Relaxed structures from a DFT study of an adatom of W on free-standing monolayer WS2 (2H) under 4% biaxial tension

They can include metastable forms and reference structures, such as a clean host or a free molecule. Learned potentials proposed many of the starting structures, and made any amorphous part.

A slab (S72W37, charge +2), relaxed in r2SCAN+rVV10:
109
Lattice="19.7807 0 0 -9.8903 17.1306 0 0 0 19" pbc="T T F"
S 3.302 1.923 7.348
S 6.598 1.913 7.341
S 9.886 1.913 7.341
S 13.182 1.923 7.348
S 0.011 1.959 7.346
S 16.474 1.959 7.346
S 8.242 4.772 7.349
S -1.648 10.457 7.346
S -3.292 13.313 7.341
S -0.004 13.313 7.341
S -8.193 16.117 7.336
S 4.897 16.117 7.336
S -4.924 16.173 7.339
S -1.648 16.178 7.334
S 1.628 16.173 7.338
S -1.648 4.777 7.353
S 1.669 4.752 7.363
S 4.954 4.77 7.353
S 11.531 4.77 7.353
S 14.816 4.752 7.363
S -3.302 7.607 7.354
S 0.006 7.607 7.354
S 3.305 7.615 7.358
S 6.6 7.626 7.364
S 9.884 7.626 7.365
S 13.18 7.615 7.358
S -4.946 10.46 7.355
S 1.65 10.46 7.355
S 4.954 10.478 7.379
S 8.242 10.492 7.395
S 11.531 10.478 7.38
S -6.587 13.307 7.367
S 3.291 13.307 7.366
S 6.657 13.377 7.5
S 9.828 13.377 7.5
S 8.242 16.151 7.452
W 0.079 0.056 8.821
W 16.405 0.056 8.821
W 3.323 0.003 8.856
W 6.604 0.003 8.861
W 9.88 0.003 8.861
W 13.162 0.003 8.855
W -1.648 2.893 8.882
W 1.669 2.856 8.893
W 4.956 2.863 8.873
W 8.242 2.864 8.867
W 11.528 2.863 8.873
W 14.816 2.856 8.893
W 0.008 5.709 8.881
W 3.309 5.715 8.884
W 6.599 5.716 8.88
W 9.886 5.716 8.88
W 13.175 5.715 8.884
W 16.477 5.709 8.881
W -1.648 8.558 8.874
W 1.651 8.56 8.88
W 4.946 8.562 8.889
W 8.242 8.572 8.9
W 11.538 8.562 8.889
W 14.834 8.56 8.88
W -6.58 11.412 8.891
W -3.292 11.412 8.871
W -0.005 11.412 8.871
W 3.284 11.412 8.891
W 6.585 11.409 8.928
W 9.899 11.409 8.928
W -8.197 14.264 8.92
W -4.927 14.27 8.871
W -1.648 14.273 8.862
W 1.631 14.27 8.87
W 4.901 14.264 8.919
W 8.242 14.368 9.14
S 3.327 1.898 10.395
S 6.604 1.905 10.389
S 9.881 1.905 10.389
S 13.158 1.898 10.395
S -1.648 4.787 10.407
S 1.665 4.766 10.405
S 4.957 4.761 10.404
S 8.242 4.759 10.401
S 11.527 4.761 10.404
S 14.819 4.766 10.405
S -3.298 7.612 10.401
S 0.002 7.612 10.401
S 3.298 7.613 10.409
S 6.593 7.61 10.414
S 9.891 7.61 10.414
S 13.187 7.613 10.409
S 4.921 10.449 10.424
S 11.564 10.449 10.425
S -4.929 10.459 10.405
S -1.648 10.461 10.397
S 1.633 10.459 10.405
S 8.242 10.456 10.447
S -6.541 13.311 10.42
S -3.283 13.32 10.392
S -0.013 13.32 10.392
S 3.244 13.311 10.419
S -8.193 16.193 10.386
S -4.925 16.183 10.386
S -1.648 16.178 10.386
S 1.629 16.182 10.386
S 4.897 16.193 10.385
S -0.046 1.933 10.477
S 16.531 1.933 10.477
S 6.486 13.267 10.47
S 9.999 13.267 10.47
W 18.133 0.048 10.715
S 8.241 15.254 11.666

A slab (S72W37), relaxed in r2SCAN+rVV10:
109
Lattice="19.7807 0 0 -9.8903 17.1306 0 0 0 19" pbc="T T F"
S -8.022 16.051 7.698
S 3.302 7.654 7.844
S 4.913 10.444 7.845
S 6.634 1.907 7.911
S 9.94 1.903 7.947
S 3.328 1.972 7.885
S 0.037 2.16 7.911
S 8.296 4.742 7.91
S 4.993 4.77 7.873
S 1.677 4.861 7.889
S -3.313 7.623 7.937
S 6.625 7.595 7.867
S 9.931 7.575 7.91
S 13.211 7.57 7.947
S -0.018 7.667 7.887
S 8.255 10.42 7.874
S 11.555 10.431 7.911
S -4.958 10.466 7.921
S -1.683 10.493 7.901
S 1.61 10.491 7.866
S 6.519 13.247 7.89
S -6.604 13.295 7.904
S -3.326 13.34 7.914
S -0.039 13.341 7.901
S 3.242 13.312 7.888
S 9.846 13.261 7.886
S 8.037 16.017 7.912
S -4.926 16.201 7.904
S -1.653 16.191 7.922
S 1.632 16.187 7.939
S 13.275 1.907 8.013
S 11.595 4.725 7.965
S 14.875 4.679 8.012
S -1.647 4.819 7.962
S 4.894 16.146 7.964
S 16.605 1.832 8.168
W -9.867 17.116 8.811
W 6.595 0.011 9.438
W 3.291 0.059 9.376
W 4.981 2.879 9.412
W 8.272 2.855 9.445
W 1.748 3.005 9.45
W 6.629 5.71 9.404
W 0.02 5.809 9.439
W 3.348 5.782 9.378
W 8.259 8.534 9.404
W 11.553 8.539 9.446
W -1.655 8.606 9.432
W 1.649 8.602 9.389
W 4.953 8.56 9.372
W 6.556 11.34 9.38
W -3.32 11.438 9.438
W -0.028 11.436 9.414
W 3.265 11.401 9.39
W 9.887 11.377 9.413
W 13.178 11.413 9.438
W 4.869 14.207 9.441
W 11.484 14.25 9.376
W -4.976 14.293 9.428
W -1.676 14.286 9.438
W 1.609 14.26 9.433
W 11.577 2.837 9.5
W -3.288 5.747 9.489
W 9.923 5.691 9.452
W 13.221 5.685 9.499
W -4.95 8.577 9.459
W 8.161 14.113 9.451
W -0.014 17.128 9.46
W 3.269 17.104 9.49
W 14.915 2.808 9.574
W -1.511 3.042 9.633
W 6.5 16.916 9.635
S -8.548 16.355 10.681
W 18.904 0.505 10.913
S 3.336 1.942 10.934
S 4.976 4.791 10.919
S 1.75 4.928 10.934
S 6.6 7.609 10.915
S 0.023 7.698 10.947
S 3.319 7.659 10.905
S 4.916 10.425 10.906
S 8.229 10.425 10.92
S 1.631 10.478 10.923
S 6.497 13.15 10.935
S 3.234 13.26 10.949
S 9.877 13.27 10.935
S -6.65 13.354 10.93
S -5 16.212 10.93
S 6.605 1.918 10.955
S 9.895 1.895 10.991
S 13.212 1.871 11.043
S 11.554 4.749 11.007
S 8.255 4.761 10.957
S 14.876 4.753 11.042
S -1.623 4.965 11.041
S 9.895 7.6 10.957
S 13.196 7.613 10.99
S -3.294 7.671 10.982
S -4.958 10.49 10.972
S -1.662 10.5 10.954
S 11.532 10.45 10.956
S -3.334 13.345 10.958
S -0.035 13.319 10.954
S 1.6 16.147 10.983
S 4.779 16.053 11.042
S -1.674 16.179 10.972
S 16.687 1.786 11.155
S 0.181 2.543 11.3
S 7.779 15.701 11.302

A slab (S72W37, net moment 2 μB), relaxed in r2SCAN+rVV10:
109
Lattice="19.7807 0 0 -9.8903 17.1306 0 0 0 19" pbc="T T F"
S -7.953 16.011 7.673
S 6.619 1.909 7.889
S 9.918 1.906 7.917
S 3.303 1.96 7.878
S -0.019 2.077 7.942
S 11.566 4.743 7.929
S 1.653 4.813 7.904
S 4.969 4.765 7.869
S 8.27 4.752 7.889
S -3.306 7.617 7.917
S -0.015 7.636 7.889
S 3.295 7.638 7.851
S 6.609 7.604 7.862
S 9.91 7.592 7.889
S 13.198 7.588 7.917
S 8.248 10.444 7.869
S 11.547 10.443 7.889
S -4.939 10.451 7.894
S -1.66 10.476 7.887
S 1.628 10.48 7.867
S 4.923 10.457 7.851
S -6.559 13.262 7.868
S -3.289 13.319 7.885
S -0.012 13.33 7.887
S 3.269 13.325 7.889
S 6.548 13.292 7.904
S 9.844 13.29 7.878
S 8.081 16.108 7.942
S -4.875 16.179 7.868
S -1.63 16.182 7.894
S 1.641 16.184 7.917
S 13.228 1.909 7.974
S 14.851 4.719 7.974
S -1.665 4.783 7.971
S 4.915 16.181 7.971
S 16.541 1.87 8.102
W -9.739 17.043 8.893
W 3.351 0.022 9.344
W 11.547 14.217 9.344
W 6.619 0.002 9.411
W 9.884 -0.001 9.434
W 4.964 2.868 9.401
W 8.256 2.859 9.421
W 6.611 5.712 9.394
W 9.901 5.704 9.426
W 0.005 5.774 9.443
W 3.329 5.759 9.384
W 8.249 8.549 9.394
W -4.948 8.571 9.434
W -1.652 8.59 9.422
W 1.648 8.587 9.391
W 4.947 8.564 9.375
W 11.542 8.551 9.421
W -3.3 11.423 9.415
W -0.011 11.426 9.405
W 3.278 11.409 9.392
W 6.567 11.368 9.384
W 9.888 11.397 9.401
W 13.198 11.396 9.411
W 4.891 14.239 9.443
W -4.936 14.27 9.396
W -1.652 14.276 9.415
W 1.625 14.266 9.422
W 14.853 2.845 9.539
W 11.548 2.851 9.463
W 1.691 2.952 9.46
W -3.306 5.749 9.472
W 13.195 5.703 9.463
W 8.178 14.19 9.46
W 3.258 17.119 9.472
W -1.619 2.982 9.601
W 6.498 17.041 9.601
S -8.338 16.234 10.726
S 3.324 1.907 10.916
S 6.601 1.91 10.933
S 4.964 4.777 10.913
S 8.242 4.764 10.937
S 1.726 4.885 10.938
S 3.313 7.646 10.907
S 6.594 7.613 10.909
S 9.886 7.61 10.937
S 0.015 7.673 10.945
S 4.925 10.438 10.907
S 8.235 10.443 10.913
S -4.943 10.476 10.948
S -1.651 10.488 10.94
S 1.641 10.473 10.92
S 11.536 10.458 10.933
S 6.522 13.193 10.938
S -6.6 13.319 10.904
S -3.305 13.328 10.933
S -0.018 13.315 10.94
S 3.252 13.28 10.945
S 9.9 13.298 10.916
S -4.945 16.186 10.904
S -1.654 16.173 10.948
S 9.88 1.902 10.962
S 13.165 1.893 11.013
S 11.532 4.762 10.974
S 14.833 4.782 11.013
S -1.661 4.923 11.023
S 13.183 7.622 10.962
S -3.3 7.665 10.967
S 4.796 16.107 11.024
S 1.602 16.156 10.968
W 19.234 0.316 11.072
S 16.51 1.888 11.1
S 0.094 2.513 11.327
S 7.761 15.793 11.327

A slab (S72W37, charge +1, net moment 1 μB), relaxed in r2SCAN+rVV10:
109
Lattice="19.7807 0 0 -9.8903 17.1306 0 0 0 19" pbc="T T F"
S -8.056 16.071 7.702
S 6.624 7.596 7.844
S 3.302 7.65 7.823
S 4.915 10.445 7.823
S 1.613 10.488 7.845
S 6.629 1.908 7.89
S 9.934 1.905 7.919
S 3.327 1.966 7.869
S 0.036 2.145 7.875
S 8.291 4.743 7.884
S 11.588 4.73 7.934
S -1.647 4.805 7.932
S 1.68 4.849 7.867
S 4.992 4.768 7.851
S -3.313 7.619 7.91
S 9.928 7.578 7.884
S 13.207 7.574 7.919
S -0.017 7.658 7.863
S 8.256 10.423 7.851
S 11.552 10.435 7.89
S -4.96 10.466 7.9
S -1.682 10.49 7.879
S -6.61 13.302 7.89
S -3.327 13.341 7.895
S -0.036 13.341 7.879
S 3.249 13.315 7.863
S 6.53 13.251 7.867
S 9.851 13.266 7.869
S 8.05 16.026 7.876
S -4.935 16.203 7.89
S -1.654 16.192 7.9
S 1.636 16.189 7.91
S 4.905 16.153 7.933
S 13.265 1.915 7.975
S 14.864 4.684 7.975
S 16.582 1.846 8.106
W 19.778 0.001 8.836
W 6.593 0.013 9.42
W 9.88 0.001 9.434
W 3.289 0.064 9.371
W 4.979 2.881 9.395
W 8.269 2.857 9.422
W 1.736 2.988 9.429
W 6.627 5.711 9.382
W 9.918 5.693 9.426
W 0.023 5.793 9.411
W 3.348 5.777 9.357
W 8.258 8.535 9.382
W 11.55 8.54 9.422
W -4.951 8.573 9.434
W -1.655 8.598 9.408
W 1.649 8.596 9.368
W 4.953 8.56 9.351
W 6.561 11.342 9.357
W -3.32 11.435 9.416
W -0.025 11.434 9.392
W 3.27 11.403 9.368
W 9.885 11.378 9.395
W 13.175 11.414 9.42
W 8.17 14.132 9.429
W 4.884 14.213 9.411
W 11.479 14.249 9.371
W -4.978 14.294 9.413
W -1.673 14.287 9.416
W 1.616 14.264 9.408
W 11.572 2.842 9.47
W 14.901 2.817 9.54
W -3.294 5.735 9.456
W 13.215 5.687 9.47
W 3.276 17.115 9.456
W -1.53 2.996 9.565
W 6.53 16.956 9.566
S -8.522 16.34 10.697
S 3.336 1.945 10.92
S 6.606 1.92 10.936
S 4.976 4.793 10.9
S 8.254 4.762 10.935
S 1.749 4.92 10.91
S 6.599 7.61 10.894
S 9.893 7.601 10.935
S 0.02 7.684 10.923
S 3.319 7.656 10.885
S 4.918 10.428 10.885
S 8.227 10.424 10.901
S 11.53 10.449 10.936
S -4.957 10.484 10.949
S -1.66 10.494 10.931
S 1.635 10.476 10.901
S 6.503 13.155 10.91
S -6.647 13.349 10.917
S -3.33 13.343 10.938
S -0.029 13.32 10.931
S 3.245 13.27 10.923
S 9.873 13.269 10.92
S -4.994 16.211 10.917
S -1.669 16.181 10.949
W 18.967 0.469 10.99
S 9.894 1.897 10.965
S 13.208 1.876 11.011
S 11.55 4.752 10.98
S 14.869 4.753 11.011
S -1.63 4.923 10.991
S 13.194 7.612 10.965
S -3.294 7.657 10.954
S 4.812 16.08 10.991
S 1.611 16.154 10.955
S 16.692 1.783 11.125
S 0.182 2.541 11.297
S 7.781 15.702 11.298

A slab (S72W37, charge +1, net moment 1 μB), relaxed in r2SCAN+rVV10:
109
Lattice="19.7807 0 0 -9.8903 17.1306 0 0 0 19" pbc="T T F"
S -7.922 15.994 7.683
S -6.535 13.241 7.848
S -4.845 16.168 7.848
S 3.293 1.948 7.88
S 6.61 1.914 7.872
S 9.897 1.912 7.887
S 13.187 1.918 7.931
S 1.637 4.765 7.921
S 4.949 4.764 7.875
S 8.245 4.763 7.875
S 11.535 4.76 7.896
S 14.822 4.75 7.931
S -3.302 7.611 7.894
S -0.007 7.608 7.893
S 3.293 7.619 7.869
S 6.594 7.612 7.868
S 9.887 7.607 7.874
S 13.182 7.602 7.887
S -4.925 10.439 7.868
S 11.538 10.447 7.871
S -1.639 10.459 7.874
S 1.648 10.468 7.872
S 4.938 10.468 7.868
S 8.238 10.461 7.875
S -3.264 13.304 7.862
S 0.012 13.32 7.874
S 3.297 13.332 7.892
S 6.582 13.329 7.92
S 9.849 13.303 7.878
S -1.614 16.175 7.869
S 1.647 16.184 7.894
S 16.482 1.904 8.05
S -0.06 2.003 7.986
S -1.681 4.759 7.963
S 4.928 16.206 7.963
S 8.126 16.18 7.986
W -9.653 16.994 8.975
W 3.401 0.004 9.34
W 11.587 14.182 9.34
W 6.642 0 9.39
W 9.89 0.003 9.409
W 13.14 0.008 9.449
W 4.959 2.861 9.399
W 8.244 2.864 9.402
W 11.521 2.866 9.429
W -0.01 5.74 9.446
W 3.31 5.733 9.404
W 6.596 5.714 9.396
W 9.882 5.714 9.406
W 13.169 5.719 9.429
W 16.453 5.746 9.449
W -1.65 8.573 9.412
W 1.649 8.572 9.4
W 4.944 8.565 9.39
W 8.239 8.559 9.395
W 11.532 8.557 9.401
W 14.832 8.563 9.409
W -6.57 11.378 9.389
W -3.284 11.409 9.394
W 0.004 11.418 9.398
W 3.291 11.415 9.4
W 6.58 11.397 9.403
W 9.892 11.404 9.398
W -4.906 14.252 9.376
W -1.633 14.269 9.394
W 1.64 14.272 9.412
W 4.914 14.269 9.445
W 1.659 2.898 9.471
W 14.797 2.877 9.494
W 8.21 14.243 9.47
W 16.379 0.001 9.575
W -1.702 2.945 9.576
S -8.113 16.103 10.809
S 3.331 1.892 10.918
S 6.606 1.905 10.92
S 9.871 1.908 10.937
S 4.958 4.766 10.921
S 8.235 4.765 10.926
S 11.513 4.773 10.946
S 0.006 7.649 10.944
S 3.306 7.631 10.922
S 6.591 7.615 10.917
S 9.88 7.615 10.925
S 13.172 7.627 10.937
S -3.309 7.655 10.949
S -4.93 10.46 10.925
S -1.643 10.476 10.927
S 1.648 10.469 10.923
S 4.934 10.451 10.921
S 8.242 10.453 10.92
S 11.543 10.455 10.919
S -6.553 13.277 10.891
S -3.28 13.313 10.914
S -0.004 13.314 10.927
S 3.269 13.3 10.944
S 9.916 13.299 10.917
S -4.885 16.166 10.892
S -1.634 16.169 10.926
S 1.606 16.168 10.949
S 13.128 1.915 10.982
S 1.691 4.833 10.955
S 14.795 4.803 10.982
S -1.698 4.894 11.008
S 6.551 13.249 10.954
S 4.803 16.153 11.007
S 16.396 1.954 11.068
W 19.52 0.151 11.213
S -0.011 2.412 11.317
S 7.796 15.933 11.315

A slab (S72W37, charge +1, net moment 3 μB), relaxed in r2SCAN+rVV10:
109
Lattice="19.7807 0 0 -9.8903 17.1306 0 0 0 19" pbc="T T F"
S -7.966 16.019 7.682
S 6.629 1.909 7.902
S 9.927 1.906 7.936
S 3.316 1.965 7.884
S 8.281 4.748 7.904
S 11.577 4.736 7.95
S 1.667 4.848 7.904
S 4.982 4.769 7.875
S -3.31 7.623 7.933
S 3.299 7.649 7.855
S 6.616 7.6 7.869
S 9.919 7.585 7.903
S 13.203 7.58 7.936
S -0.018 7.652 7.897
S 4.915 10.449 7.854
S 8.251 10.431 7.874
S 11.551 10.435 7.902
S -4.945 10.455 7.913
S -1.669 10.483 7.902
S 1.619 10.485 7.876
S -6.565 13.263 7.885
S -3.297 13.324 7.902
S -0.023 13.334 7.902
S 3.254 13.32 7.897
S 6.525 13.262 7.904
S 9.847 13.276 7.884
S -4.879 16.184 7.885
S -1.637 16.185 7.913
S 1.633 16.186 7.933
S 13.242 1.909 7.998
S 0.01 2.114 7.964
S 14.857 4.708 7.998
S -1.662 4.807 7.97
S 8.064 16.065 7.964
S 4.896 16.166 7.97
S 16.554 1.862 8.123
W -9.777 17.064 8.858
W 3.332 0.019 9.35
W 11.539 14.235 9.349
W 6.613 0.01 9.429
W 4.971 2.872 9.407
W 8.262 2.858 9.437
W 6.619 5.712 9.403
W 9.909 5.699 9.442
W 0.009 5.791 9.447
W 3.343 5.774 9.387
W 8.253 8.541 9.403
W 11.547 8.546 9.437
W -1.656 8.597 9.436
W 1.649 8.595 9.399
W 4.95 8.562 9.38
W 6.561 11.348 9.387
W -3.307 11.429 9.432
W -0.018 11.431 9.418
W 3.271 11.404 9.399
W 9.889 11.389 9.407
W 13.188 11.399 9.429
W 4.88 14.227 9.447
W -4.946 14.276 9.412
W -1.661 14.279 9.432
W 1.617 14.265 9.436
W 9.881 -0.001 9.453
W 11.558 2.848 9.486
W 1.72 2.994 9.458
W 13.202 5.697 9.486
W -3.302 5.753 9.487
W -4.95 8.574 9.453
W 8.157 14.144 9.457
W 3.257 17.113 9.487
W 14.872 2.834 9.562
W -1.596 3.014 9.611
W 6.482 17.005 9.611
S -8.416 16.279 10.71
S 3.327 1.919 10.916
S 6.602 1.916 10.947
S 4.971 4.782 10.92
S 1.74 4.915 10.94
S 6.597 7.611 10.918
S 3.318 7.654 10.914
S 4.92 10.43 10.914
S 8.234 10.434 10.92
S 1.637 10.475 10.931
S 11.531 10.455 10.947
S 6.504 13.166 10.939
S -6.618 13.335 10.914
S 9.892 13.29 10.916
S -4.968 16.194 10.915
W 19.061 0.415 10.971
S 9.885 1.901 10.981
S 13.179 1.886 11.033
S 8.247 4.763 10.951
S 11.538 4.758 10.995
S 14.847 4.774 11.033
S -1.651 4.94 11.036
S 9.889 7.606 10.951
S 13.186 7.619 10.981
S -3.3 7.67 10.983
S 0.017 7.684 10.953
S -4.95 10.482 10.964
S -1.656 10.494 10.955
S -3.316 13.334 10.952
S -0.026 13.317 10.955
S 3.244 13.273 10.953
S 4.786 16.09 11.036
S -1.663 16.176 10.964
S 1.598 16.153 10.983
S 16.572 1.852 11.124
S 0.138 2.537 11.318
S 7.762 15.742 11.318

A slab (S72W37, charge +1, net moment 5 μB), relaxed in r2SCAN+rVV10:
109
Lattice="19.7807 0 0 -9.8903 17.1306 0 0 0 19" pbc="T T F"
S 3.307 1.909 7.335
S 6.597 1.907 7.321
S 9.891 1.906 7.314
S 13.184 1.907 7.321
S 16.474 1.909 7.335
S -1.654 4.759 7.328
S 1.655 4.759 7.328
S 4.95 4.759 7.321
S 8.244 4.759 7.315
S 11.537 4.759 7.315
S 14.831 4.759 7.321
S -3.299 7.614 7.314
S 0 7.611 7.317
S 3.299 7.614 7.314
S 6.596 7.612 7.314
S 9.891 7.611 7.315
S 13.185 7.612 7.314
S -4.945 10.466 7.314
S -1.648 10.468 7.311
S 1.649 10.468 7.311
S 4.946 10.466 7.314
S 8.244 10.464 7.321
S 11.538 10.464 7.321
S -6.595 13.318 7.328
S -3.299 13.325 7.317
S 0 13.324 7.311
S 3.299 13.325 7.317
S 6.596 13.318 7.328
S 9.891 13.312 7.335
S -4.941 16.183 7.328
S -1.646 16.18 7.314
S 1.647 16.18 7.314
S 4.942 16.183 7.328
S 0 1.901 7.384
S -8.244 16.18 7.384
S 8.245 16.18 7.384
W 6.606 0.001 8.844
W 9.891 0.001 8.837
W 13.176 0.001 8.844
W 8.247 2.858 8.84
W 11.535 2.858 8.84
W -3.304 5.719 8.844
W 0 5.715 8.848
W 3.304 5.719 8.844
W 6.599 5.712 8.84
W 9.891 5.71 8.838
W 13.182 5.712 8.84
W -1.649 8.567 8.836
W 1.65 8.567 8.836
W 4.947 8.564 8.837
W 8.243 8.559 8.84
W 11.539 8.559 8.84
W 14.834 8.564 8.837
W -6.589 11.409 8.844
W -3.295 11.418 8.836
W 0 11.42 8.834
W 3.296 11.418 8.836
W 6.59 11.409 8.844
W -4.941 14.273 8.848
W -1.645 14.275 8.836
W 1.646 14.275 8.836
W 4.941 14.273 8.848
W 0.001 0 8.895
W 3.331 0.016 8.866
W 16.45 0.016 8.866
W 1.68 2.876 8.866
W 4.958 2.862 8.853
W 14.823 2.862 8.853
W 18.101 2.876 8.866
W 9.891 11.405 8.853
W 8.24 14.237 8.866
W 11.542 14.237 8.866
S 3.324 1.918 10.385
S 6.61 1.906 10.368
S 9.891 1.904 10.362
S 13.172 1.906 10.368
S 16.458 1.918 10.385
S 0 2.006 10.438
S -1.661 4.788 10.374
S 1.661 4.788 10.374
S 4.956 4.77 10.368
S 8.246 4.76 10.363
S 11.535 4.76 10.363
S 14.826 4.77 10.368
S -3.299 7.622 10.362
S 0 7.622 10.362
S 3.3 7.622 10.362
S 6.595 7.613 10.362
S 9.891 7.609 10.363
S 13.187 7.613 10.362
S -4.938 10.461 10.362
S -1.646 10.469 10.358
S 1.647 10.469 10.358
S 4.939 10.461 10.362
S 8.237 10.453 10.368
S 11.544 10.453 10.368
S -6.574 13.297 10.374
S -3.289 13.319 10.362
S 0 13.321 10.358
S 3.289 13.319 10.362
S 6.574 13.298 10.375
S 9.891 13.293 10.385
S -8.152 16.126 10.438
S 8.154 16.128 10.438
S -4.913 16.174 10.374
S -1.639 16.176 10.362
S 1.64 16.176 10.362
S 4.913 16.174 10.374
W 0.003 0.001 11.689

A slab (S72W37, charge +1, net moment 1 μB), relaxed in HSE06:
109
Lattice="19.7116 0 0 -9.8558 17.0708 0 0 0 19" pbc="T T F"
S -8.028 16.015 7.708
S 3.291 7.623 7.824
S 6.601 7.569 7.846
S 4.899 10.409 7.824
S 1.609 10.452 7.846
S 6.607 1.9 7.891
S 9.901 1.899 7.92
S 3.317 1.959 7.872
S 0.035 2.142 7.875
S 8.263 4.727 7.885
S 11.549 4.713 7.935
S -1.64 4.786 7.934
S 1.674 4.828 7.869
S 4.975 4.751 7.852
S 13.162 7.547 7.92
S -3.3 7.591 7.91
S -0.016 7.631 7.863
S 9.894 7.551 7.886
S -4.942 10.43 7.9
S 8.229 10.386 7.852
S 11.514 10.399 7.891
S -1.675 10.454 7.879
S 6.511 13.207 7.869
S 9.818 13.219 7.872
S -6.588 13.258 7.893
S -3.317 13.295 7.897
S -0.035 13.295 7.879
S 3.239 13.27 7.863
S 8.019 15.97 7.875
S -4.919 16.147 7.893
S -1.648 16.135 7.9
S 1.631 16.133 7.91
S 4.891 16.098 7.934
S 13.223 1.91 7.978
S 14.813 4.665 7.978
S 16.527 1.839 8.109
W 19.706 0.003 8.851
W 4.935 8.531 9.348
W 6.571 0.012 9.416
W 9.847 0 9.43
W 3.278 0.065 9.37
W 8.242 2.847 9.418
W 4.963 2.87 9.392
W 1.73 2.974 9.427
W 6.605 5.69 9.379
W 9.885 5.673 9.422
W 0.022 5.773 9.407
W 3.336 5.756 9.354
W -4.932 8.543 9.43
W 8.23 8.506 9.379
W 11.511 8.51 9.418
W -1.648 8.568 9.403
W 1.644 8.566 9.363
W 6.539 11.304 9.354
W 9.851 11.338 9.392
W -3.307 11.396 9.412
W -0.024 11.394 9.388
W 3.26 11.365 9.363
W 13.131 11.374 9.416
W 8.145 14.086 9.427
W -4.961 14.245 9.411
W -1.667 14.237 9.412
W 1.612 14.214 9.403
W 4.867 14.165 9.407
W 11.438 14.199 9.37
W 11.533 2.832 9.466
W 14.851 2.806 9.54
W -3.281 5.714 9.453
W 13.17 5.667 9.466
W 3.267 17.055 9.453
W -1.525 2.984 9.561
W 6.509 16.9 9.56
S -8.492 16.284 10.694
S 3.327 1.94 10.913
S 6.585 1.913 10.928
S 8.226 4.745 10.926
S 4.958 4.777 10.892
S 1.742 4.9 10.901
S -3.281 7.631 10.945
S 3.307 7.629 10.876
S 6.576 7.584 10.885
S 9.859 7.574 10.926
S 0.021 7.657 10.914
S -4.938 10.447 10.941
S 1.63 10.439 10.892
S 4.902 10.392 10.876
S 8.198 10.388 10.892
S 11.492 10.411 10.928
S -1.653 10.458 10.921
S 6.483 13.112 10.901
S 3.235 13.224 10.914
S 9.839 13.219 10.913
S -6.623 13.3 10.911
S -3.317 13.296 10.929
S -0.027 13.274 10.921
S -1.661 16.124 10.941
S 1.607 16.096 10.945
S -4.973 16.156 10.911
W 18.901 0.468 11.001
S 9.861 1.89 10.956
S 13.16 1.868 11.004
S 11.51 4.735 10.972
S 14.818 4.74 11.004
S -1.622 4.907 10.983
S 13.149 7.586 10.956
S 4.795 16.022 10.983
S 16.632 1.778 11.117
S 0.178 2.544 11.292
S 7.742 15.644 11.291

A slab (S72W37, charge +1, net moment 1 μB), relaxed in HSE06:
109
Lattice="19.7116 0 0 -9.8558 17.0708 0 0 0 19" pbc="T T F"
S -7.897 15.939 7.686
S -6.514 13.198 7.847
S -4.831 16.113 7.847
S 3.283 1.943 7.879
S 6.589 1.906 7.869
S 9.865 1.904 7.885
S 13.146 1.911 7.931
S 1.633 4.748 7.918
S 4.934 4.748 7.871
S 8.219 4.746 7.871
S 11.499 4.742 7.893
S 14.774 4.73 7.931
S -3.289 7.583 7.892
S -0.007 7.581 7.889
S 3.283 7.593 7.864
S 6.573 7.586 7.864
S 9.855 7.58 7.871
S 13.139 7.575 7.885
S -4.908 10.404 7.866
S -1.633 10.423 7.871
S 1.643 10.432 7.869
S 4.922 10.431 7.865
S 8.211 10.424 7.872
S 11.5 10.411 7.87
S -3.255 13.259 7.859
S 0.012 13.274 7.87
S 3.287 13.286 7.889
S 6.561 13.282 7.919
S 9.814 13.255 7.88
S -1.608 16.119 7.866
S 1.645 16.127 7.892
S -0.056 2.001 7.983
S -1.673 4.737 7.964
S 8.097 16.119 7.984
S 4.918 16.151 7.965
S 16.431 1.894 8.055
W -9.622 16.938 8.989
W 3.387 0.006 9.335
W 11.543 14.134 9.336
W 6.618 -0.001 9.382
W 9.857 0.002 9.401
W 13.098 0.006 9.443
W 4.945 2.852 9.391
W 8.218 2.853 9.393
W 11.484 2.854 9.422
W -0.008 5.72 9.439
W 3.3 5.714 9.395
W 6.575 5.694 9.387
W 9.85 5.693 9.398
W 13.126 5.698 9.422
W 16.399 5.725 9.443
W -1.643 8.544 9.404
W 1.644 8.542 9.392
W 4.928 8.535 9.381
W 8.212 8.529 9.387
W 11.494 8.527 9.394
W 14.782 8.534 9.402
W -6.546 11.339 9.383
W -3.272 11.37 9.386
W 0.004 11.378 9.389
W 3.281 11.376 9.392
W 6.558 11.356 9.396
W 9.858 11.362 9.392
W -4.891 14.204 9.37
W -1.627 14.219 9.386
W 1.635 14.221 9.404
W 4.899 14.217 9.439
W 1.657 2.891 9.467
W 14.749 2.865 9.491
W 8.181 14.19 9.467
W -1.689 2.931 9.576
W 6.474 17.068 9.576
S -8.1 16.057 10.797
S 3.325 1.887 10.906
S 6.586 1.898 10.907
S 9.838 1.9 10.924
S 8.208 4.748 10.912
S 1.688 4.82 10.943
S 4.943 4.75 10.907
S 11.475 4.755 10.934
S -3.295 7.628 10.937
S 0.007 7.623 10.931
S 3.295 7.605 10.908
S 6.569 7.588 10.903
S 9.847 7.588 10.913
S 13.129 7.6 10.925
S -4.912 10.424 10.914
S -1.636 10.44 10.914
S 1.643 10.432 10.91
S 4.917 10.414 10.908
S 8.213 10.414 10.908
S 11.505 10.418 10.908
S -6.532 13.232 10.881
S 6.526 13.198 10.943
S 9.884 13.247 10.907
S -3.269 13.268 10.901
S -0.003 13.268 10.914
S 3.257 13.253 10.932
S -4.87 16.111 10.881
S -1.628 16.112 10.913
S 1.602 16.11 10.937
S 13.084 1.906 10.972
S 14.747 4.787 10.972
S -1.688 4.878 10.998
S 4.788 16.094 10.998
S 16.341 1.946 11.062
W 19.427 0.165 11.216
S 0.001 2.424 11.314
S 7.76 15.857 11.314
